Calculated properties

PBEsol run on SrCF [C2/m], -4.5% biaxial strain in the (001) plane finished: E_strained − E_unstrained = 25.09 meV per atom, average in-plane stress (σxx + σyy)/2 (tensile > 0) = -5.303 GPa
PBEsol run on TiV₃Co₈ [P4̄m2] finished: formation energy per atom = -0.1 eV/atom
HSE06 run on Mg4LaIn3 [P4/mmm] (remark: without LO-TO splitting) finished: ω_max(Γ) = 241 cm⁻¹
PET-OMat-S (machine-learned potential) run on Nb4Ge4BiSb3 [I4mm] finished: minimum optical phonon frequency ω_min at the Γ point (imaginary modes negative) = 88.68 cm⁻¹